| formula | space group | case | theory | result |
|---|---|---|---|---|
| rhombohedral Cd1 Hg2 S5 Sn2 | No. 160 | - | GGA-PBEsol | average DOS within approximately ±0.2 eV of the Fermi level 0.190 states/eV per atom |
| rhombohedral Cr3 Ru1 Ta2 | No. 166 | - | GGA-PBEsol | average DOS within approximately ±0.2 eV of the Fermi level 1.441 states/eV per atom |
| trigonal Cd1 Co1 Fe1 | No. 156 | on the lattice of FeCoIn | SOGGA11 | average DOS within approximately ±0.2 eV of the Fermi level 1.166 states/eV per atom; spin polarization near EF -59.72 %; largest local magnetic moment (spin contribution) 2.575 μB |
| ZnFe2CrO6 | R3 | - | GGA-PBEsol | average DOS within approximately ±0.2 eV of the Fermi level 0.565 states/eV per atom; spin polarization near EF -96.21 %; largest local magnetic moment (spin contribution) 3.613 μB |